DFT results

Crystal; Space group; System; Theory; Remark; Result
gallium phosphide; F-43m; O substituting for P at the (110) antiphase boundary, with an in-plane translation away from the ideal structure, q = +1; PBEsol on r2SCAN geometries; "not checked against measurements; the reference site may not be converged; the charge may not stay on the guest"; "segregation energy (on the site nearest the fault plane, negative if bound) 0.221 eV; segregation energy (on the lowest site near the fault, negative if bound) -0.288 eV"
one Br-for-Al substitution 2.9 Å deep in NiAl(100) with Al termination; -; -; r2SCAN+rVV10 on rescaled rev-vdW-DF2 geometries; "the same calculation in rev-vdW-DF2 missed its lab check on pure metals; run without spin, though it may be magnetic"; segregation energy (from the like site 5.7 Å deep, negative if this site is favored) -0.35 eV
titanium; P63/mmc; lithium on the titanium sublattice at the γ_us configuration for (10-10) slip by 1/3[-12-10]; PBEsol on r2SCAN geometries; not checked against measurements; "segregation energy (on the site nearest the fault plane, negative if bound) 0.109 eV; segregation energy (on the lowest site near the fault, negative if bound) -0.107 eV"
Ni-terminated δ-Ni2Si(100) with Rh substituted for one Si atom 0.6 Å below the surface; -; shortest axis b, longest axis c; RPBE on rescaled rev-vdW-DF2 geometries; the same calculation in rev-vdW-DF2 missed its lab check on pure metals; segregation energy (from the like site 3.5 Å deep, negative if this site is favored) -0.18 eV